Calculated properties

Crystal & Case & Method & Remark & Result \\
\hline
the gas-phase reaction SnMe(NMe2)3 + NH3 → SnMe(NH2)(NMe2)2 + HNMe2 & - & r2SCAN-D4//PBE0-D3(BJ) & not checked against measurements; the barrier from the reactants' complex may be much higher & Δ‡H (one step, 298 K, from separated reactants) 28.6 kJ/mol \\
amorphous InGaZnO4 (cooled at 270 K/ps) & O atom (bonded to 3 In; to 3 In and 1 Zn without the defect; 3.18 Å from the defect) at interstitial H (charge -1; as a hydroxyl; nearest metals Ga at 2.5 Å, In at 2.7 Å, Zn at 3.0 Å, In at 3.4 Å and In at 3.5 Å) & LAK on r2SCAN geometries & such values missed their lab check; a learned potential made the glass; it may ionize in a larger cell; metals trap two of the electrons, and in HSE06 such forms are almost never as stable as charge +1 & ¹⁷O quadrupole coupling C_Q (eQV_zz/h) 3.04 MHz \\
interstitial In in amorphous Al3O3N & charge 0 e, most stable site in each amorphous cell, cell-averaged & r2SCAN+rVV10 on r2SCAN geometries & not checked against measurements; a learned potential made the glass; charge or spin leaves the guest in some cells & solution energy relative to bulk In 3.25 eV; dissolution energy with respect to a free In atom 0.61 eV \\
amorphous Si2N2O & one N2 molecule, at one cell's bottleneck, in a ring of 5 Si, 4 N and 1 O atoms, centred 1.04 Å from the nearest atom of the undisturbed glass, closest contact N to O 2.19 Å & transition-state theory on r2SCAN+rVV10 & not checked against measurements; a learned potential made the glass; for the intact gas, which may also react with the glass; uncertain by an order of magnitude or more; a real film may be far more permeable & log10 permeability coefficient (mol m⁻¹ s⁻¹ Pa⁻¹) for that cell at 25 °C, dilute gas -126.3; log10 permeability coefficient (mol m⁻¹ s⁻¹ Pa⁻¹) for that cell at 200 °C, dilute gas -85.4; log10 permeability coefficient (mol m⁻¹ s⁻¹ Pa⁻¹) for that cell at 400 °C, dilute gas -64.6; log10 permeability coefficient (mol m⁻¹ s⁻¹ Pa⁻¹) for that cell at 900 °C, dilute gas -43.5 \\
bilayer MoSe2 (0° twist, sliding from AbA BcB to AbA CaC) & with +4% biaxial strain applied, stacking notation starts at the bottom, capitals mark anions & DFT-LDA & not checked against measurements & lattice constant (fixed at the monolayer value under this strain) 3.374 Å; change in the vacuum-to-vacuum electric potential difference, top minus bottom 176.8 mV; magnitude of ΔP_2D/2 on switching (out-of-plane dipole per unit area) 0.783 pC/m; interlayer sliding barrier 24.92 meV per unit cell; barrier height per unit area along the sliding path 2.528 meV/Å^2; peak shear stress between the layers 664 MPa \\
amorphous Al2O3 bearing 7.2 OH groups per square nanometer & O atom (bonded to C and Hf, and to Al of the surface; O-C 1.42 Å, O-Hf 2.33 Å, O-surface Al 1.85 Å) of intact adsorbed Hf(OMe)4, at a coverage of 0.90/nm² & r2SCAN ΔSCF on r2SCAN+rVV10 geometries & its lab check passed, but had no case like this; one small patch, and a learned potential made the glass; the surface is metastable, as it has a lower form; partly dissociated, with a bond stretched by over 18%; a bond of the surface opens & O 1s XPS binding energy referred to the vacuum level of the surface before adsorption and calibrated to a single measured peak 536.57 eV; XPS chemical shift of O 1s from the substrate component 0.54 eV; initial-state term of ΔEB(O 1s) relative to the substrate line 0.28 eV; core-hole screening contribution to the O 1s BE shift relative to the substrate signal 0.26 eV \\
bare Cu(111) & reaction HfCp(NMe2)3 → C11H22HfN3* + H* (by C-H scission; HfCp(NMe2)3 = (cyclopentadienyl)tris(dimethylamido)hafnium) at a full inhibitor layer of 1-octanethiol (bound by OctSH → C8H17S* + ½ H2; 6.1 per nm²), less one molecule per cell,, 1.48 nm² cell & rev-vdW-DF2//r2SCAN+rVV10 & not checked against measurements; a lower path may exist; a surface atom is drawn up, over an unknown barrier; from a constrained structure, not a true saddle & ETS relative to the separated reactants 5.44 eV; activation energy from the adsorbed state 5.95 eV; change in transition-state energy due to the inhibitor (inhibited − uninhibited, most favorable site on each) 5.78 eV \\
TiHI3 adsorbed on Al-terminated γ-TiAl(110) & - & rev-vdW-DF2 & this method missed its lab check & ΔEf (vs. Ti(s), HI(g), H2(g)) -5.96 eV \\
diamond (C) & F interstitial defect (F_{i}), q = +1, defect density 1×10²⁰ cm⁻³, RTA at 300 K, without phonon-carrier scattering & HSE06 (partly with r2SCAN force constants) + T-matrix and Boltzmann transport & the same calculation in r2SCAN missed its lab check on dopants that give free carriers; from a small supercell, whose images affect the defect strongly; rough, as an atom is too loosely held to be harmonic & phonon frequency at 50% cumulative lattice thermal conductivity 7.0 THz; phonon MFP at 50% thermal conductivity accumulation 1300 nm \\
dissociation of adsorbed SiH2Br2 into adsorbed SiHBr2 and H on Mo(110) & - & rev-vdW-DF2 & this method missed its lab check; it probably has a faster way to split; the saddle is mainly another motion than the bond's breaking; further bonds break past the saddle & activation barrier relative to the adsorbed reactant 0.08 eV; ETS relative to the gas-phase reactant -2.64 eV \\
the reaction W(CH3)2* + H* → W(CH3)* + CH4* on W(110) & - & rev-vdW-DF2 & this method missed its lab check & barrier height from the separately adsorbed reactants 1.99 eV \\
rock-salt MgO & P atom occupying an O lattice site (P_{O}), charge-state-specific ground-state geometry & DD-r2SCAN & not checked against measurements & (+/0) donor level above the valence band 3.26 eV; rate of change with pressure of ET − EV for the (+1/0) level 12 meV/GPa; d[EC − ε(+1/0)]/dP 52 meV/GPa \\
vacant O site near the boundary between non-crystalline HfO2 and non-crystalline In2O3 & depth 2.6 Å in a-In2O3 from interface 2, site with 4 In bonds, Fermi level at the a-In2O3 valence-band maximum, referenced to O2 molecules & HISS & one site in one model; not converged with the cell's size; a lower structure may be missing; not checked against measurements & E^f (q = +2) -4.29 eV \\
otherwise H-covered Si(110) & reaction PH3(g) → PH2* + H* (dissociative adsorption) at two bonded surface atoms (bare Si and bare Si), 1.25 nm² cell & transition-state theory on HSE06-D3(BJ)//r2SCAN+rVV10 & r2SCAN+rVV10 missed its lab check on barriers & log10 r (r in s⁻¹ per free site), from the gas phase at 1 Torr and 800 °C 4.7; log10 r (r in s⁻¹ per free site), from the gas phase at 1 Torr and 1000 °C 4.4; log10[k(400 °C)/s⁻¹], starting from the adsorbed state 8.4; log10[k(600 °C)/s⁻¹], starting from the adsorbed state 9.4; log10[k(800 °C)/s⁻¹], starting from the adsorbed state 10.1; log10[k(1000 °C)/s⁻¹], starting from the adsorbed state 10.5 \\
initially pristine TiN (100), with 8.4 N per nm² replaced by O & 0.71 nm² surface cell & r2SCAN+rVV10 & from a provisional projection & baseline mean ICOHP per surviving Ti–N back bond, prior to modification, surface Ti that goes on to bond 3 added O -3.70 eV; mean ICOHP per intact Ti–N back bond in the modified surface, surface Ti carrying 3 added O -3.98 eV \\
polar Pca2₁ phase of HfO2 with 6.25 cat.% Si & cell and ions relaxed to zero stress, single Hf30Si2O64 SQS cell, single-domain state, 1 along the long axis, 3 along P measured from the fluorite phase & HSE06 hybrid DFT & not checked against measurements; uncertain, as one strain is very soft & piezoelectric modulus d33 -6.2 pm/V; piezoelectric modulus d31 -17.3 pm/V; piezoelectric modulus d32 1.8 pm/V; piezoelectric modulus d15 -44.4 pm/V; piezoelectric modulus d24 5.0 pm/V \\